First-principles data

Calculations on the Th-Co-Pd compound Th5Co2Pd13 (C2/m, #12) with DFT-r2SCAN yield a theoretical band gap of 0.00 eV.

With r²SCANh, we obtain for HfTiON2 (Ibca) a theoretical band gap of 2.30 eV.

With r²SCAN+rVV10, we obtain for Ge2S3F2 (C2/c, #15) a theoretical band gap of 3.35 eV.

With DFT-r2SCAN, we obtain for ThCr2Si2-type Ni2LaAs2 a theoretical band gap of 0.00 eV.